LaHfBiO6 (P312) was studied in r2SCAN meta-GGA, where its effective mass of electrons equals 0.61 m0.

Within r2SCAN meta-GGA, Ba2PdSe (R-3m, No. 166) is found to have an effective mass of electrons of 0.32 m0.

Within DFT (PBEsol), Cu2GaScO4 (P-3m1, No. 164) is found to have an effective mass of electrons of 0.47 m0.

Within vdW-DF3-opt2, tetragonal YNbO4 (I41/a) (+2% biaxial strain in the (001) plane) is found to have an effective mass of electrons of 2.11 m0.

In the lab, unstrained ZnTe (cubic, F-43m) shows an electron mass of 0.122 m_e. hexagonal zinc telluride (P63mc, No. 186) (ε = +2% along [11-20], all other strain components zero) was studied in HSE06 hybrid DFT, where its effective mass of electrons equals 0.11 m0.

NaAgO2 (Cmcm, No. 63) was studied in HLE17, where its effective mass of electrons equals 0.95 m0.

Within r2SCAN meta-GGA, Sc3Ga2Al3P8 (Cmm2) is found to have an effective mass of electrons of 0.37 m0.

Within r2SCAN+rVV10, LiNbO3-type magnesium titanate (+1% equibiaxial strain in (0001)) (remark: doubtful) is found to have an effective mass of electrons of 1.92 m0.

F (Cmce) was studied in r2SCAN+D3(BJ) (remark: doubtful), where its effective mass of electrons equals 2.85 m0.

Experiment gives SiO2 (amorphous) an electron mass of 0.5 m_e (film, tunnelling effective mass, thermally grown thin oxide, Fowler-Nordheim tunnelling). silica (P6322, No. 182) (-1% uniaxial deformation along [1-100]) was studied in DFT (PBEsol), where its effective mass of electrons equals 0.56 m0.

ZnPbSeTe (P3m1, No. 156) was studied in SCAN, where its effective mass of electrons equals 0.45 m0.

Within r2SCAN+D4, C6H6In2F2Se4 (P-1) (at 1 GPa) is found to have an effective mass of electrons of 0.69 m0.

Within DFT-LDA, C3H5N3O8 (Cmc21) (at 8 GPa) (remark: doubtful) is found to have an effective mass of electrons of 6.46 m0.

Within DFT (PBEsol), CsIF2 (P63/mmc) is found to have an effective mass of electrons of 0.87 m0.

double perovskite NaLa2TaO6 (+2.4% biaxial (100) strain at constant perpendicular cell length) was studied in r2SCAN meta-GGA (remark: doubtful), where its effective mass of electrons equals 2.44 m0.

C4H8N10O8 (P-1, No. 2) was studied in r2SCAN+D4 (remark: doubtful), where its effective mass of electrons equals 4.43 m0.

Within r2SCAN+D3(BJ), TiZr2S5Se (Cm, No. 8) (remark: doubtful) is found to have an effective mass of electrons of 0.68 m0.

Within optB86b-vdW, Cs2ScI5 (P4/mmm, No. 123) (-1.5% uniaxial deformation along [001]) (remark: doubtful) is found to have an effective mass of electrons of 2.88 m0.

Within PBEsol+D3(BJ), beta-acetonitrile (C2H3N) (Cmc21) (at 1 GPa) is found to have an effective mass of electrons of 1.01 m0.

K2TlPO4 (Imm2, No. 44) was studied in HSE06 hybrid DFT (remark: doubtful), where its effective mass of electrons equals 0.98 m0.

Within DFT-LDA, C5FeO5 (C2/c, No. 15) (at 6 GPa) is found to have an effective mass of electrons of 4.67 m0.

γ-lead tetragermanate (+2.4% uniaxial deformation along [100]) was studied in OFR2 (remark: doubtful), where its effective mass of electrons equals 1.41 m0.

barium chromate (I41/a, No. 88) was studied in LAK, where its effective mass of electrons equals 3.66 m0.

Pb3Sn2Se2Te3 (C2/m, No. 12) was studied in HISS (remark: doubtful), where its effective mass of electrons equals 0.14 m0.

LuHfNO2 (Imma, No. 74) was studied in vdW-DF-C09, where its effective mass of electrons equals 0.35 m0.

Within rVV10, C3H5N9 (P-1) is found to have an effective mass of electrons of 2.43 m0.

Within EV93, Al6Se5S (P3m1, No. 156) (+3% equibiaxial strain in (0001)) is found to have an effective mass of electrons of 0.53 m0.

PbZnSTe (I-4m2, No. 119) was studied in HSE06 hybrid DFT, where its effective mass of electrons equals 0.22 m0.

Within r2SCAN+D3(BJ), C7H5Br2NO2 (P-1, No. 2) (+1.5% uniaxial deformation along [001]) (remark: doubtful) is found to have an effective mass of electrons of 5.88 m0.

germane (I-43m, No. 217) was studied in DFT-LDA, where its effective mass of electrons equals 0.91 m0.

Within HSE06 hybrid DFT, PbZn3S2Se2 (Cmm2) is found to have an effective mass of electrons of 0.27 m0.

Within HLE17, C8O4S2 (Pnnm, No. 58) (remark: doubtful) is found to have an effective mass of electrons of 3.86 m0.